According to PBEsol, orthorhombic Al₂Co₂IrMn₂Pt (space group Imma) has a density of 10.95 g/cm³, a mean distance to the nearest neighbour of 2.523 Å, a lattice constant a of 5.950 Å, a lattice constant b of 11.70 Å, a lattice constant c of 5.829 Å and a mean distance from the Pt site to its 8 nearest neighbours of 2.553 Å.

According to r²SCAN, trigonal CdCl₆CsIn (space group P312) has a lowest optical phonon at the zone centre (negative if imaginary) of 46.21 cm⁻¹.

According to WC, tetragonal BaMg₄Sr₄ (space group I4/mmm) has a calculated band gap of 0.00 eV.

According to MACE-MPA-0 (machine-learned potential), tetragonal Cr₂LaSi₂ (space group I4/mmm) (-1.6% uniaxial strain along [110]) has a volume of 17.8 Å³/atom.

According to HISS, rhombohedral BaCu₂Ir (space group R3̄m) (on the lattice of BaNiCu2) has a calculated band gap of 0.00 eV.

At the HSE06 level, orthorhombic CdCuMg₂O₄ (space group Pmm2) shows a largest spin moment on one atom of 0.691 μB.

At the PET-MAD-S 1.6 (machine-learned potential) level, trigonal LuN₂Y (space group P3̄m1) (+1.2% biaxial strain in the (0001) plane) shows an energy relative to the unstrained cell of 4.532 meV/atom and a mean in-plane stress, positive in tension of 4.266 GPa.

According to PBEsol+DMFT, trigonal Ba₃Fe₂NbS₉ (space group P3̄m1) (at 2 GPa) has a largest lasting moment of a d shell in the paramagnet of 2.757 μB and a largest instantaneous moment of a d shell of 2.971 μB.